{"compound": "Sc4TiN4", "space_group": "R-3m", "method": "r2SCAN meta-GGA", "crystal density [g/cm^3]": 4.23, "ΔE vs. competing phases [meV/atom]": 81, "cohesion energy [eV atom⁻¹]": 6.31, "electronic density of states at the Fermi level N(E_F) [per eV per atom]": 0.44}
{"compound": "Ag2HgGeSe3S", "space_group": "Pmn21", "method": "r2SCAN+rVV10", "net spin moment [Bohr magnetons per atom]": 0.00}